r²SCAN run on 4H-SiC in P6_3mc, H_i diffusion, path: the lowest for long-range travel within one plane, charge -1 (remark: a rival form or path lies close; not checked against measurements) finished: minimum eigenvalue of ΔP_ij = P_ij(saddle) − ⟨P_ij(ground state)⟩, averaged over orientations, P being the elastic dipole tensor (positive for expansion) = 1.3 eV, intermediate principal value of the saddle-point elastic dipole tensor relative to the orientation-averaged ground state (positive = expansive) = 4.7 eV, max. principal value of the migration dipole tensor, transition state minus orientational average of the ground state (> 0 for expansion) = 5.3 eV
PBEsol ΔSCF on r2SCAN+rVV10 geometries run on amorphous Al2O3 surface with OH at an areal density of 7.2 nm⁻², C atom (bonded to 3 H and N; one of 2 alike) of intact adsorbed 1,3-dimethylimidazol-2-ylidene, surface coverage 0.90 nm⁻² (remark: one small patch, and a learned potential made the glass; the surface is metastable, as it has a lower form) finished: C 1s XPS peak position on a binding-energy scale zeroed at the adsorbate-free surface's vacuum level and calibrated with one measured line = 291.63 eV
LDA run on (Zn, Ta) co-doped SrTiO3 perovskite (1 Zn and 2 Ta on Ti sites per 8 f.u.), most stable configuration found, fully relaxed, P1 symmetry, pseudocubic a ≤ b ≤ c (remark: not checked against measurements; its symmetry isn't settled) finished: unit-cell edge length a = 3.868 angstrom, b-axis length = 3.870 angstrom, c = 3.934 angstrom, volume per f.u. = 58.89 Å³, average cation–anion–cation bond angle between linked octahedra = 168.8 deg, maximum lattice angle deviation from 90° = 0.1 deg
PBE0-D3(BJ)/SMD//B3LYP-D4 with 12 explicit outer waters run on [Sc(H2O)7]3+ + H2PO4- = [Sc(H2PO4)(H2O)5]2+ + 2 H2O (aqueous), ligand, in any protonation state: phosphate (remark: the same calculation in ωB97M-V/SMD missed its lab check; the method's mean absolute error on like measurements is 2.2 log units) finished: log10 of the stability constant at 25 °C = 6.5
ωB97X-D3(BJ) run on product complex for the gas-phase ligand-exchange reaction NbCl5 + AlI3 → NbCl4I + AlClI2, singlet spin state finished: d(Al–Cl) for the bond formed by the reaction = 2.23 angstrom, bond order (Mayer) of the Al–Cl bond formed on going from reactants to products = 0.71
PBEsol ΔSCF on r2SCAN+rVV10 geometries run on pristine surface of amorphous InGaZnO4, Cl atom (bonded to Al, and to In of the surface) of intact adsorbed AlCl3, surface coverage 0.86 nm⁻² (remark: its lab check passed, but had no case like this; one small patch, and a learned potential made the glass) finished: Cl 2p3/2 XPS peak position on a binding-energy scale zeroed at the adsorbate-free surface's vacuum level and calibrated with one measured line = 204.72 eV
CCSD(T)//ωB97X-D3(BJ) run on the gas-phase dissociative ionization e⁻ + TiOCl2 → TiOCl + Cl⁺ + 2 e⁻ (remark: not checked against measurements; some of this molecule's thresholds have a large triples correction) finished: thermochemical onset at 0 K = 17.67 eV
r2SCAN+rVV10 run on bis(N,N'-diisopropylacetamidinato)iron adsorbed on α-cristobalite SiO2(101) with 4.9 single silanols per nm², molecular adsorption, coverage 0.61 nm⁻² finished: adsorbate net charge from Bader analysis = 0.13 e, vacuum level shift upon adsorption = -0.99 eV, adsorbate magnetic moment, Hirshfeld spin analysis, magnitude = 3.96 μB
r²SCAN run on YNiGa in Pnma, cell setting with b < a < c finished: lattice parameter along the a axis = 6.901 angstrom, cell length b = 4.292 angstrom, c = 7.221 angstrom
r2SCAN-D4//ωB97X-D3(BJ) run on gaseous CoH2F, name: fluorodihydridocobalt (remark: not checked against measurements; a ground state's spin is unsure; a species has a lower, rearranged form) finished: first adiabatic ionization energy (cation relaxes to a rearranged structure) = 7.49 eV, vertical electron affinity = 1.41 eV
r²SCAN run on amorphous phase of In-Ga-Zn-O with 1:3:6 cation stoichiometry, Zn atom (neighbours O at 1.97, 1.99, 2.00 and 2.03 Å; nearest metal Zn at 2.82 Å; 2.4 Å from the defect) at an O vacancy (charge +1; the missing O was bonded to 2 Ga and 1 Zn; nearest metals Ga at 1.1 Å, Ga at 2.1 Å, Zn at 2.4 Å, Zn at 3.1 Å and Zn at 3.6 Å) (remark: a learned potential made the glass; this form is never the stable one in HSE06) finished: s-orbital spin population in the atom's PAW sphere = -0.002 electrons, spin-up minus spin-down p occupancy of the atom's PAW sphere = -0.001 electrons, d-projected spin population within the atomic PAW sphere = 0.001 electrons
ωB97X-D3(BJ) run on gaseous PdCl2⁻, doublet, anion of: palladium dichloride finished: Pd–Cl distance (center to ligand) = 2.338 angstrom, bond angle ∠(Cl–Pd–Cl) = 180 deg
ωB97X-D3(BJ) run on gaseous InClBr2⁺, doublet, cation of: dibromochloroindium finished: Hirshfeld partial charge on indium = 0.79 e, Hirshfeld partial charge on chlorine = -0.06 e, per-atom Br Hirshfeld charge = 0.14 e, Hirshfeld spin on In = 0.01, Hirshfeld spin on Cl = 0.00, Hirshfeld atomic spin population of each Br = 0.49
optB88-vdW//rev-vdW-DF2 run on *CH2N → *HCN + *H on the Al/Ir-terminated IrAl(110) facet (remark: not checked against measurements) finished: reaction energy at infinite separation of the adsorbed species = 0.41 eV
rev-vdW-DF2 run on MoO(C6H6) on Mo(321) finished: q_ads (Bader) = -1.91 e, adsorbate-induced work function change, one adsorbate per 1.11 nm² = -0.48 eV, ω_max of the adsorbate (harmonic) = 3070 cm-1
HSE06 run on an O vacancy with added F near the interface of amorphous HfO2 on amorphous InGaZnO4, 6.3 Å into the amorphous InGaZnO4 from interface 1 (remark: one site in one model; includes a wider rearrangement of the stack; not checked against measurements) finished: binding energy versus interstitial F 5.0 Å into amorphous InGaZnO4, positive if bound, n-type limit with E_F at the a-InGaZnO4 CBM = 1.47 eV
HISS run on baddeleyite-type HfO2, hydrogen–aluminum complex (H_i–Al_Hf), overall spin moment 1 μB when the defect charge is -1, 0 μB when it is -2, metastable arrangement when it is -1 (remark: one charge is never the lowest (negative U); it has rearranged away from the named sites; one vibration describes it poorly; the host also self-traps holes; such values missed their lab check) finished: 0 K emission peak width (FWHM) for capture of a VBM hole by the -2 charge state = 0.58 eV
RPBE//rev-vdW-DF2 run on N-adatom-covered C49-TiSi2(021) (Si-terminated, axes a < c < b), 1.36 nm² surface supercell (remark: not checked against measurements; the surface itself rearranges; lies above a mixture of thinner and denser layers in rev-vdW-DF2) finished: integral formation energy per adsorbate at 7.4 nm⁻², referred to gaseous N2 = -0.54 eV, integral formation energy per adsorbate at 11.1 nm⁻², referred to gaseous N2 = -0.47 eV
one-shot HSE06 on r2SCAN+rVV10 orbitals and geometries run on a free-standing (111) film of 6 cation layers cut from polar orthorhombic (Pca21) Hf0.5Zr0.5O2, polar axis c, Hf and Zr in alternate planes, with 1 × (OH⁻ added on the positive face and H⁺ added on the negative face) per 45 Å² cell (remark: not checked against measurements; sensitive to the arrangement of H) finished: IP − IP_bare (each from the bulk valence band edge and averaged over both faces) = -0.59 eV
r²SCAN run on a Si dangling bond (backed by two Ge and one Si) near the interface of HfO2/SiO2 on Si0.75Ge0.25(001) strained to Si, 0.6 Å into the Si0.75Ge0.25 from interface 4, the lower (001) face of Si0.75Ge0.25 against SiO2, total charge 0, reaction: Si• + H2O → Si-OH + H (remark: one path at one site in one model; the released atom ends up bonded, not free; may include a change elsewhere in the stack; only H's modes are counted; not checked against measurements) finished: change in forward barrier height due to zero-point energy, for hydrogen = -0.229 eV, forward-barrier shift from zero-point motion with deuterium = -0.162 eV, zero-point energy correction to the reverse barrier for hydrogen = -0.128 eV, ΔE_ZPE,rev (D) = -0.090 eV, reaction-energy shift from zero-point motion for ¹H = -0.102 eV, ΔE_ZPE (reaction, D) = -0.072 eV
r2SCAN+rVV10 run on Nb(110) with a terrace F density of 3.3 per nm², etch step *NbOF + *F → NbOF2(g) (the Nb is an adatom, and takes F from the terrace), surface unit cell of 1.23 nm² (remark: not checked against measurements; a higher saddle may lie on the way; the open-shell product is less sure) finished: overall energy barrier, desorption included (largest energy rise from any state to any later state) = 5.00 eV
rev-vdW-DF2 run on decomposition of adsorbed Rh(CH3)Cl2 to adsorbed RhCl2 and adsorbed CH3 on Al/Rh-terminated RhAl(110) finished: d(Rh–C) at the transition state for the bond being cleaved = 2.28 angstrom, TS imaginary mode frequency with a frozen slab (absolute value) = 143 cm-1, Bader charge on the adsorbate in the transition state (net) = -1.58 e, ZPE correction to the forward barrier = -0.06 eV
HSE06 on r2SCAN geometries run on amorphous In-Ga oxide (In:Ga = 1:1), Ga atom (bonded to 4 O; 3.72 Å from the defect) at an O vacancy holding one H (charge +1; as H on metal; the missing O was bonded to 3 In and 1 Ga; nearest metals Ga at 1.8 Å, In at 2.3 Å, In at 2.4 Å, Ga at 3.2 Å and In at 3.3 Å) (remark: such values missed their lab check; a learned potential made the glass) finished: C_Q(⁷¹Ga) = 9.7 MHz
r²SCAN run on orthorhombic Cu2GeSe3 in Imm2, lattice constants a < c < b finished: lattice parameter along the a axis = 3.987 angstrom, cell length b = 11.725 angstrom, c = 5.537 angstrom [lab value: a = 5.589, c = 5.485 Å (298 K, on the paper's own axes)]
r2SCAN with semicore states run on amorphous In-Ga-Zn oxide (In:Ga:Zn = 2:1:3), In atom (bonded to 6 O at 2.12 to 2.51 Å), defect-free, quenched sample 2 (remark: such values missed their lab check, which had only other elements; a learned potential made the glass) finished: quadrupole coupling constant C_Q of ¹¹⁵In = 243 MHz
PBE0-D3(BJ) run on the gas-phase reaction WCl4 + NH3 → WCl3(NH2) + HCl (remark: not checked against measurements) finished: reaction enthalpy change, ΔH_rxn (298 K) = 43.5 kJ mol⁻¹, entropy of reaction, ΔS_rxn (T = 298 K, P = 1 bar) = 16 J/(mol K)
LDA on r2SCAN+rVV10 geometries run on La_Hf–V_O pair at the 180° domain wall lying in the (100) plane of the polar o-phase (Pca2₁) of Hf0.5Zr0.5O2, with the tetragonal pattern reversed and the polar layers in register, cations ordered in planes that alternate along c, charge +1, defect at (0, 0, 0) and (-0.25, -0.25, -0.25) of the non-polar parent's cell, 3-fold O site, one defect per 51 Å² of wall, wall moving with oxygen crossing the cation plane (remark: not checked against measurements) finished: barrier to domain-wall motion in the defect-free reference, same wall area = 0.138 eV
HSE06 run on Si-I, interstitial ruthenium (Ru_i), charge 0, spin 1, about Td symmetry, nucleus: Si with 4 Si at 2.33 to 2.35 Å, 4.79 Å from the atom with the most spin, mean of 4 alike finished: local spin population from Voronoi analysis = 0.001 electrons, s-orbital spin population in the atom's PAW sphere = -0.001 electrons, site-projected net spin of p character (PAW sphere) = -0.003 electrons, d-orbital spin population in the atom's PAW sphere = 0.002 electrons
r2SCAN on HSE06 geometries run on wurtzite ZnO in P63mc, Pt on Zn's site, charge +2, spin 1, about C3v symmetry, nucleus: Pt with 5 O at 2.00 to 2.03 Å, part of the defect and with the most spin (remark: transition-metal guests' couplings missed their lab check; the ground state is unsure; much of the isotropic part may be the PAW potential's error; the orbital term is left out, and may be large; in a test radical the isotropic part was over 25% off the all-electron value) finished: A_iso(¹⁹⁵Pt) = -833 MHz
LAK on r2SCAN+rVV10 geometries run on 2H-MoSe2 (P63/mmc) with Ta on 12.5% of the Mo sites (2.0×10²¹ cm⁻³), bulk layered crystal, periodic array of neutral dopants, at the undoped r2SCAN+rVV10 lattice, no spin-orbit coupling (remark: not checked against measurements) finished: total moment μ_tot per dopant = 0.37 μB, magnetisation projected onto the Ta atom = 0.04 μB, magnetic moment on the ligands of Ta = 0.01 μB
rev-vdW-DF2 run on reaction Ta(N(CH3)2)3(NH2)* → Ta(HN(CH3)2)(N(CH3)2)2(NH)* on N-terminated ε-TaN(10-11) (remark: this method missed its lab check) finished: activation barrier relative to the adsorbed reactant = 1.86 eV
HSE06 on r2SCAN geometries run on amorphous phase of In-Ga-Zn-O with 2:1:1 cation stoichiometry, O atom (bonded to 1 In and 2 Ga; 3.57 Å from the defect) at an O vacancy holding two H (charge 0; as two H on metals; the missing O was bonded to 1 In, 1 Ga and 2 Zn; nearest metals In at 1.9 Å, Ga at 2.0 Å, Zn at 2.1 Å, Zn at 2.2 Å and Zn at 3.6 Å) (remark: such values missed their lab check; a learned potential made the glass; the sign means little, as η is near 1) finished: C_Q(¹⁷O) = 4.62 MHz